DFT results

[transition-state theory on RPBE with PBEsol's prefactor] single Ru adatom on Ag(1 ML, pseudomorphic)/Pt(111) (remark: not checked against measurements; the added element's arrangement is assumed; only a scale, as the barrier is under 3 kT): hopping rate per path in the easiest direction at 25 °C = 6.1e+11 s⁻¹, hopping rate per path in the easiest direction at 100 °C = 7.7e+11 s⁻¹, hopping rate per path in the easiest direction at 250 °C = 9.9e+11 s⁻¹, hopping rate per path in the easiest direction at 400 °C = 1.1e+12 s⁻¹
[transition-state theory on PBEsol] single Mo adatom on Ir(1 ML, pseudomorphic)/Rh(111) (remark: not checked against measurements; the added element's arrangement is assumed): hopping rate per path in the easiest direction at 25 °C = 3500 s⁻¹, hopping rate per path in the easiest direction at 100 °C = 230000 s⁻¹, hopping rate per path in the easiest direction at 250 °C = 2.7e+07 s⁻¹, hopping rate per path in the easiest direction at 400 °C = 3.7e+08 s⁻¹
[transition-state theory on RPBE with r2SCAN+rVV10's prefactor] a single Mo adatom on W(110) with Ni in a quarter of its top layer (remark: not checked against measurements; the added element's arrangement is assumed): hopping rate per path in the easiest direction at 25 °C = 1.7e-06 s⁻¹, hopping rate per path in the easiest direction at 100 °C = 0.0079 s⁻¹, hopping rate per path in the easiest direction at 250 °C = 120 s⁻¹, hopping rate per path in the easiest direction at 400 °C = 26000 s⁻¹
[transition-state theory on RPBE with PBEsol's prefactor] a single Cu adatom on Cu(111) with W in a quarter of its top layer (remark: not checked against measurements; the added element's arrangement is assumed; only a scale, as the barrier is under 3 kT): hopping rate per path in the easiest direction at 400 °C = 1.4e+11 s⁻¹
[transition-state theory on r2SCAN+rVV10] single Ru adatom on W(1 ML, pseudomorphic)/Ta(110) (remark: not checked against measurements; the added element's arrangement is assumed): hopping rate per path in the easiest direction at 25 °C = 0.0066 s⁻¹, hopping rate per path in the easiest direction at 100 °C = 4.7 s⁻¹, hopping rate per path in the easiest direction at 250 °C = 8300 s⁻¹, hopping rate per path in the easiest direction at 400 °C = 530000 s⁻¹
[transition-state theory on RPBE] iridium adatom on nickel (111) (remark: the same calculation in r2SCAN+rVV10 missed its lab check on barriers; only a scale, as the barrier is under 3 kT): hopping rate per path in the easiest direction at 25 °C = 2.2e+11 s⁻¹, hopping rate per path in the easiest direction at 100 °C = 3.4e+11 s⁻¹, hopping rate per path in the easiest direction at 250 °C = 5.5e+11 s⁻¹, hopping rate per path in the easiest direction at 400 °C = 7.3e+11 s⁻¹
[transition-state theory on RPBE with PBEsol's prefactor] rhodium adatom on ruthenium (10-10) (remark: the same calculation in r2SCAN+rVV10 missed its lab check on barriers; the slab's magnetism may be an artefact): hopping rate per path in the easiest direction at 25 °C = 150000 s⁻¹, hopping rate per path in the easiest direction at 100 °C = 5.1e+06 s⁻¹, hopping rate per path in the easiest direction at 250 °C = 2.9e+08 s⁻¹, hopping rate per path in the easiest direction at 400 °C = 2.7e+09 s⁻¹
[transition-state theory on PBEsol with r2SCAN+rVV10's prefactor] a single Ir adatom on Mo(211) (remark: the same calculation in r2SCAN+rVV10 missed its lab check on barriers): hopping rate per path in the easiest direction at 25 °C = 170 s⁻¹, hopping rate per path in the easiest direction at 100 °C = 18000 s⁻¹, hopping rate per path in the easiest direction at 250 °C = 3.5e+06 s⁻¹, hopping rate per path in the easiest direction at 400 °C = 6.4e+07 s⁻¹